Simulation summary

transition-state theory on optB88-vdW//r²SCAN+rVV10 predicts that bis(ethylcyclopentadienyl)ruthenium adsorbed on a full inhibitor layer of trichloro(propyl)silane (bound by Si(nPr)Cl3 → SiC3H7Cl* + 2 Cl*; 1.3 per nm²) on Ru(0001) (clean surface) (1.57 nm² cell, gas at 10 Pa) (remark: not checked against measurements; with estimated vibrations) has a common logarithm of the fraction of sites occupied by the intact molecule at equilibrium at 250 °C, disregarding reactions of 0.0. r²SCAN ΔSCF on r²SCAN+rVV10 geometries gives a C atom (in CF; bonded to F, and to N and Al of the surface) of reacted CF2 (split into CF (on Al and N) and F (on Al)) on clean AlN(101̄0) (coverage 1.08 per nm²) (remark: not checked against measurements; other products may be lower; less sure, as electrons probably drifted into a level that the hole pulls down) a ΔBE(C 1s) vs. gas-phase CF₂ (reference C bonded to 2 F) of -6.31 eV and a final-state term of ΔBE(C 1s) vs. gas-phase CF₂ (reference C bonded to 2 F) of -3.97 eV. r²SCAN + Landauer transport predicts that the hcp Ru(0001) / 7 atomic planes of bcc Mo(110) / hcp Ru(0001) junction (listed from the bottom up, matched at 15:14:15 surface cells, strained by up to 1.8%, each crystal's close-packed rows turned from the last one's by 11° then 11°) (remark: this method missed its lab check on sharp joins of pure metals; an idealized interface) has a RA of 1.49 fΩ m², a mean electron reflection probability of 71.4 % and a Landauer conductance per unit area of 0.4780 ×10¹⁵ S/m². HSE06 on r²SCAN geometries gives a Zn atom (bonded to 4 O at 1.93 to 2.10 Å) in amorphous In-Zn oxide (In:Zn = 1:2) (defect-free, quenched sample 2) (remark: such values missed their lab check; a learned potential made the glass; the sign means little, as η is near 1) a QCC C_Q for Zn-67 of 18.6 MHz. HSE06 on r²SCAN geometries gives an O atom (bonded to 1 In and 3 Zn at 1.93 to 2.22 Å) in amorphous In-Zn oxide (In:Zn = 1:1) (defect-free, quenched sample 3) (remark: such values missed their lab check; a learned potential made the glass) an electric quadrupole coupling constant C_Q of the O-17 nucleus of -1.61 MHz. PBE0-D3(BJ)//ωB97X-D3(BJ) predicts that dissociative electron capture by gaseous RuCl₃ to give RuCl₂⁻ and atomic chlorine (remark: not checked against measurements) has a thermochemical threshold at 0 K of -0.03 eV. scalar-relativistic r²SCAN gives an isolated neutral Mg–Hg atom pair (lowest electronic state found, head-on collision, by centre-of-mass energy) (remark: not checked against measurements) a minimum internuclear distance at a collision energy of 1 eV of 2.265 Å, a minimum internuclear distance at a collision energy of 3 eV of 1.982 Å, a minimum internuclear distance at a collision energy of 10 eV of 1.647 Å, a minimum internuclear distance at a collision energy of 30 eV of 1.347 Å, a minimum internuclear distance at a collision energy of 100 eV of 1.052 Å and a minimum internuclear distance at a collision energy of 300 eV of 0.799 Å. HSE06 on r²SCAN+rVV10 geometries predicts that a slab model of the orthorhombic Pca21 ZrO₂ (101) surface (free-standing, 8 cation layers) (polar axis c, at +3% biaxial strain, with 1 × (OH⁻ added on the positive face and H⁺ added on the negative face) per 39 Å² cell) (remark: this method missed its lab check; sensitive to the arrangement of H; the k-mesh can miss a band edge) has an ionization energy from the bulk VBM at the positive polar surface of 8.27 eV and an IE from the bulk valence band edge (P⁻ face) of 6.49 eV.